{"compound": "CdZn6S7", "space_group": "R3m", "method": "MACE-MPA-0 (machine-learned potential)", "modulus of rigidity (Hill average) [GPa]": 27.78, "VRH-averaged elastic modulus E [GPa]": 73.24, "elastic stiffness coefficient c11 [GPa]": 112.1, "elastic stiffness coefficient c12 [GPa]": 46.48, "elastic stiffness coefficient c13 [GPa]": 39.35, "elastic stiffness coefficient c33 [GPa]": 129.5}
{"compound": "Pb2ZnO3", "space_group": "Immm", "method": "DFT (LDA)", "me* [m_e]": 0.18}
{"compound": "SnAlSrH", "space_group": "P3m1", "method": "PBEsol on HSE06 bands with spin–orbit coupling", "Tr(μh)/3 at T = 300 K [cm²/Vs]": 636.0, "μh in the basal plane at 300 K [cm²/Vs]": 865.8}
{"compound": "MnCd2I6", "space_group": "P-31m", "method": "rVV10", "remark": "doubtful", "hole effective mass (harmonic mean over directions) [m_e]": 0.759}